GGA-PBEsol run on TiIrCoAl (F-43m), under 12 GPa pressure finished: mean Fermi velocity = 3.254 10⁵ m/s, largest spin moment on one atom = 0.885 μB
BEEF-vdW run on Zr3GeO8 (Pmmm) finished: mean electron effective mass = 0.35 m_e
r²SCAN run on Mn2GaGe (I4mm) finished: lowest optical phonon at the zone centre (negative if imaginary) = 91.91 cm⁻¹
LDA run on Al7P3Bi2Sb2 (R3m) (remark: doubtful: it includes the strain energy of another functional's geometry) finished: formation energy = -0.2 eV/atom